{"formula": "amorphous In-Zn oxide (In:Zn = 1:3)", "case": "Zn atom (bonded to 4 O; 1.99 Å from the defect) at an O vacancy (charge +2; the missing O was bonded to 1 In and 4 Zn; nearest metals Zn at 2.0 Å, Zn at 2.0 Å, In at 2.3 Å, Zn at 2.8 Å and Zn at 2.9 Å)", "xc": "HSE06 on r2SCAN geometries", "remark": "such values missed their lab check; a learned potential made the glass", "quadrupole coupling C_Q of ⁶⁷Zn [MHz]": -20.9}
{"formula": "Ti(CH3)_ads → Ti_ads + CH3_ads step on the N/Ti-terminated TiN(100) surface", "xc": "RPBE//rev-vdW-DF2", "activation barrier from the adsorbed reactant [eV]": 1.09}
{"formula": "amorphous Si3N4 with 4.3×10¹⁴ cm⁻² NH2 and 4.3×10¹⁴ cm⁻² NH", "case": "benzotriazole adsorbed, supercell area 1.16 nm², p_gas = 10 Pa", "xc": "transition-state theory on HSE06-D3(BJ)//r2SCAN+rVV10", "remark": "not checked against measurements; one patch of a glass that a learned potential made; the slab has a lower form", "log10 of the equilibrium fractional coverage by the intact molecule, ignoring reactions (250 °C)": -2.6}
{"formula": "gas-phase ligand exchange Cu(Me-amd) + SiH3N(CH3)2 → Cu(N(CH3)2) + SiH3N(C(CH3)(NCH3))(CH3)", "case": "Me-amd: N,N'-dimethylacetamidinate", "xc": "CCSD(T)//ωB97X-D3(BJ)", "remark": "not checked against measurements", "reaction enthalpy at 298 K [kJ/mol]": 76.8}
{"formula": "the reaction Sc(cyclo[C(CH2)CHCHCHCH])* → Sc* + cyclo[C(CH2)CHCHCHCH]* on Al/Sc-terminated Al3Sc(111)", "xc": "r2SCAN+rVV10//rev-vdW-DF2", "remark": "the same calculation in rev-vdW-DF2 missed its lab check; a much lower path may exist; DFT didn't follow the whole path", "activation barrier from the adsorbed reactant [eV]": 2.31}
{"formula": "Mo(NMe2)4 adsorbed on amorphous SiO2 with 2.1 OSiMe3 and 2.1 OH per nm²", "case": "coverage 0.69 per nm², intact", "xc": "rev-vdW-DF2//r2SCAN+rVV10", "remark": "not checked against measurements; one small patch, and a learned potential made the glass; the surface is metastable, as it has a lower form", "adsorption energy (negative if bound) [eV]": -0.65}
{"formula": "Al(CH3)F2 on the γ-TiAl(110) surface terminated by Al", "xc": "detailed balance with unit sticking on RPBE//rev-vdW-DF2", "remark": "the same calculation in rev-vdW-DF2 missed its lab check on binding energies", "log10 of the desorption rate constant in s⁻¹ (200 °C)": 4.3, "log10 of the desorption rate constant in s⁻¹ (300 °C)": 6.5, "log10 of the desorption rate constant in s⁻¹ (400 °C)": 8.1}
{"formula": "gaseous BH(PH3)", "case": "name: hydrido(phosphine)boron", "xc": "ωB97M-V//ωB97X-D3(BJ)", "electronic energy of the singlet relative to the triplet [eV]": 0.25}
{"formula": "Ga-As bond breaking by OH⁻(aq) in GaAs modeled as a Ga(OH)2(H2O)-AsH2 cluster", "case": "with 4 extra water molecules treated explicitly, 1 mol L⁻¹ etchant, via hydrolysis", "xc": "ωB97M-V/SMD//B3LYP-D4", "remark": "this method missed its lab check; includes the metal's uptake of water; the metal may hold too few waters", "electronic energy of the reactant complex relative to the separated reactants [kJ/mol]": -133.7, "electronic energy of the intermediate relative to the separated reactants (with the bond broken and no new group other than water on the metal) [kJ/mol]": -54.5, "electronic energy of the second transition state relative to the separated reactants (H transfer) [kJ/mol]": -39.1, "electronic energy of the product complex relative to the separated reactants [kJ/mol]": -111.9}
{"formula": "Si-N cleavage reaction in silicon nitride wet etching by aqueous HF2⁻ (model cluster Si(OH)2F-NHSiH3)", "case": "with 3 extra explicit water molecules and 1 M etchant, via an associative route", "xc": "ωB97M-V/C-PCM//B3LYP-D4", "remark": "this method missed its lab check; ωB97M-V's Si-N barriers are far below those from measured etch rates", "Gibbs energy barrier at 25 °C (largest rise from the reactants or any minimum reached first) [kJ/mol]": 37.3, "log10 of the Eyring rate per bond in s⁻¹ (25 °C, 1 mol/L of etchant)": 6.3}
{"formula": "amorphous indium gallium zinc oxide with an atomic ratio of In:Ga:Zn = 1:3:2", "case": "In atom (bonded to 5 O at 2.04 to 2.61 Å), pristine, quenched model 1", "xc": "LAK on r2SCAN geometries", "remark": "such values missed their lab check, which had only other elements; a learned potential made the glass", "quadrupole coupling C_Q of ¹¹⁵In [MHz]": 261}
{"formula": "monoclinic HfO2", "sg": "P2_1/c", "case": "N_O-H_i pair, charge -1, spin 1/2, on the O site with 3 Hf at a mean 2.08 Å, about C1 symmetry, nucleus: Hf with 7 O at 2.06 to 2.24 Å, 3.38 Å from the atom with the most spin", "xc": "DFT-HSE06", "remark": "hardly checked against measurements for such a metal; this charge is never the stable one; the orbital term is left out, and may be large; the isotropic part lacks core polarization", "isotropic ¹⁷⁷Hf hyperfine coupling a [MHz]": 16.1, "axial ¹⁷⁷Hf hyperfine coupling b (A∥ = a + 2b) [MHz]": -0.94}
{"formula": "gas-phase bond fission of SiH2(NH2)2 yielding SiH(NH2)2 + H", "xc": "B2GP-PLYP-D3(BJ)//ωB97X-D3(BJ)", "remark": "not checked against measurements", "bond dissociation energy at 0 K [eV]": 3.88}
{"formula": "homoepitaxial Al adatom on Al(100)", "xc": "transition-state theory on RPBE with r2SCAN+rVV10's prefactor", "remark": "the same calculation in r2SCAN+rVV10 missed its lab check on barriers", "rate per path of hopping in the easiest direction (25 °C) [s⁻¹]": 1900, "rate per path of hopping in the easiest direction (100 °C) [s⁻¹]": 160000, "rate per path of hopping in the easiest direction (250 °C) [s⁻¹]": 2.6e+07, "rate per path of hopping in the easiest direction (400 °C) [s⁻¹]": 4.5e+08}
{"formula": "(3-dimethylaminopropyl)dimethylindium adsorbed on bare β-Ga2O3(010)", "case": "coverage 0.73 per nm², reacted: split into InC6H15N (on Ga and O) and CH3 (on Ga), 1 In-C bond opened", "xc": "HSE06-D3//r2SCAN+rVV10", "remark": "not checked against measurements; the surface is metastable, as it has a lower form; other products may be lower", "reactive adsorption energy from the gas (negative if exothermic) [eV]": -3.64}
{"formula": "TS2 of the aqueous Al(OH)2(H2O)-SbH2 + H2O reaction (Al–Sb cleavage, cluster model of AlSb)", "case": "3 further explicit waters, in pure water, hydrolysis; at this point: H transfer", "xc": "ωB97M-V/SMD//B3LYP-D4", "intrinsic atomic orbital charge on the central Al [e]": 1.58, "intrinsic atomic orbital charge on the leaving Sb [e]": -0.22}
{"formula": "amorphous InGaZnO4 with a low mass density of 5.24 g cm⁻³", "case": "Zn atom (bonded to 5 O; 3.61 Å from the defect) at interstitial H (charge -1; as H on metal; nearest metals In at 1.8 Å, In at 2.9 Å, Zn at 3.3 Å, In at 3.4 Å and Zn at 3.5 Å)", "xc": "LAK on r2SCAN geometries", "remark": "such values missed their lab check; a learned potential made the glass; usually not the lowest form at this charge", "quadrupole coupling C_Q of ⁶⁷Zn [MHz]": 24.7}
{"formula": "gas-phase dissociative electron attachment e⁻ + 1-C4H8 → CH3CHCHCH2⁻ + H", "case": "parent molecule: 1-butene", "xc": "CCSD(T)//ωB97X-D3(BJ)", "remark": "not checked against measurements", "thermochemical threshold energy at 0 K [eV]": 3.12}
{"formula": "amorphous indium gallium zinc oxide with an atomic ratio of In:Ga:Zn = 4:1:1", "case": "In atom (bonded to 6 O; 3.82 Å from the defect) at an O vacancy holding one H (charge +1; as H on metal; the missing O was bonded to 4 In; nearest metals In at 2.0 Å, In at 2.1 Å, In at 2.2 Å, In at 2.8 Å and In at 3.7 Å)", "xc": "DFT-r2SCAN", "remark": "not checked against measurements; a learned potential made the glass; without the cell's charged background, about 0.2 eV higher per unit of positive charge; with the core hole its sign may differ", "initial-state In 1s binding-energy shift (relative to its element's mean in the defect-free film) [eV]": -0.13, "initial-state In 1s binding-energy shift (relative to the same atom without the defect) [eV]": 0.44}
{"formula": "corundum (Al2O3)", "case": "Ga_Al defect, charge +1, spin 1/2, about C1 symmetry, nucleus: Al with 6 O at 1.83 to 2.03 Å, 2.03 Å from the atom with the most spin", "xc": "r2SCAN on HSE06 geometries", "remark": "the isotropic part lacks core polarization", "isotropic ²⁷Al hyperfine coupling a [MHz]": -7.55, "axial ²⁷Al hyperfine coupling b (A∥ = a + 2b) [MHz]": 0.54}
{"formula": "gas-phase dissociative electron attachment e⁻ + SnH2(vinyl) → SnH(vinyl) + H⁻", "xc": "B2GP-PLYP-D3(BJ)//ωB97X-D3(BJ)", "remark": "not checked against measurements", "thermochemical threshold energy at 0 K [eV]": 1.30}
{"formula": "gaseous GeH3(NiPr2)", "case": "name: (diisopropylamino)germane", "xc": "ωB97M-V//ωB97X-D3(BJ)", "remark": "not checked against measurements", "vertical ionization energy [eV]": 7.77, "adiabatic ionization energy [eV]": 7.34}
{"formula": "gas-phase dissociative ionization e⁻ + Mo(CO)4(PMe3) → Mo(CO)3(PMe3) + CO⁺ + 2 e⁻", "xc": "B2GP-PLYP-D3(BJ)//ωB97X-D3(BJ)", "remark": "not checked against measurements", "thermochemical threshold energy at 0 K [eV]": 15.77}
{"formula": "Nb1 Pd2", "sg": "Immm", "xc": "DFT-r2SCAN", "remark": "not checked against measurements", "ballistic conductance per area (across the (111) plane) [×10¹⁵ S/m²]": 1.01, "ballistic conductance per area (mean over all planes) [×10¹⁵ S/m²]": 0.883}
{"formula": "2×1-reconstructed Si(001), otherwise H-terminated", "case": "reaction SiH3* → SiH* + H2(g) (elimination from an adsorbed fragment; the group's H leaves with one of its own H atoms) at the two atoms of one dimer (Si-SiH3 and Si-H), surface supercell of 2.36 nm²", "xc": "r2SCAN+rVV10", "remark": "not checked against measurements", "activation barrier [eV]": 2.15, "reverse barrier (from the adsorbed products) [eV]": 0.12, "overall barrier (largest rise from any state to a later one, desorption included) [eV]": 2.15}
{"formula": "amorphous indium gallium zinc oxide with an atomic ratio of In:Ga:Zn = 3:2:1", "case": "O atom (bonded to 3 In and 1 Ga; 3.64 Å from the defect) at an O vacancy (charge 0; the missing O was bonded to 2 In and 2 Ga; nearest metals In at 1.9 Å, Ga at 2.2 Å, In at 2.3 Å, Ga at 2.4 Å and In at 2.9 Å)", "xc": "DFT-r2SCAN", "remark": "not checked against measurements; a learned potential made the glass; with the core hole its sign may differ", "initial-state O 1s binding-energy shift (relative to its element's mean in the defect-free film) [eV]": 0.31, "initial-state O 1s binding-energy shift (relative to the same atom without the defect) [eV]": 0.01}
{"formula": "pre-abstraction complex for Zn(C2H5)2 + H → Zn(C2H4)(C2H5) + H2 (gas phase)", "case": "multiplicity = 2", "xc": "PW6B95-D3(BJ)//ωB97X-D3(BJ)", "remark": "not checked against measurements", "enthalpy at 298 K relative to the separated reactants [kJ/mol]": -73.0}
{"formula": "gas-phase dissociation SeCl(OEt) → Se(OEt) + Cl", "xc": "B2GP-PLYP-D3(BJ)//ωB97X-D3(BJ)", "remark": "not checked against measurements", "bond dissociation energy at 0 K [eV]": 2.58}
{"formula": "wz-Al0.67Sc0.33N with a cation-site Y concentration of 16.7%", "case": "(0001) film, +3% biaxial strain, one Al24Sc16Y8N48 SQS", "xc": "r2SCAN+rVV10", "remark": "not checked against measurements", "longitudinal sound speed along c at open circuit [km/s]": 7.66}
{"formula": "Y-doped polar orthorhombic (Pca2_1) ZrO2 with Y on 6.25% of cation sites, compensating vacancies on 1.56% and uncompensated vacancies on 1.56% of the O sites", "case": "at zero stress, single quasirandom Zr30Y2O62 supercell without domain walls, tensor axes: 1 long axis, 3 along P (P = 0 in fluorite)", "xc": "DFT-r2SCAN", "remark": "not checked against measurements", "piezoelectric constant e33 [C/m²]": -1.37, "piezoelectric constant e31 [C/m²]": -1.17, "piezoelectric constant e32 [C/m²]": -1.56, "piezoelectric constant e15 [C/m²]": -0.16, "piezoelectric constant e24 [C/m²]": 0.76}
{"formula": "reaction Rh(C2H4)* → Rh* + C2H4* on Si-terminated MnP-type RhSi(011) (axes b < a < c)", "xc": "rev-vdW-DF2", "remark": "this method puts whole depositions too far uphill", "reaction energy (each species adsorbed separately) [eV]": 0.56}
{"formula": "reaction CN* → C* + N* on Al-terminated θ-CuAl2(001)", "xc": "optB88-vdW//rev-vdW-DF2", "remark": "not checked against measurements; the surface itself rearranges", "reaction energy (each species adsorbed separately) [eV]": -0.94}